Simulation summary

formula; system; theory; remark; reaction energy per HF taken up by the bare film (negative if exothermic) [eV]
freestanding HfO₂ membrane with (112) faces and 8 cation layers, derived from the tetragonal P42/nmc polymorph; planes indexed using lattice constants 3.6, 3.6, 5.2 Å, after adsorption of 3 HF on each face of the 36 Å² cell; LDA on r²SCAN+rVV10 geometries; "not checked against measurements; the bare film is only metastable; it may have no barrier to the lower form; only metastable"; -2.299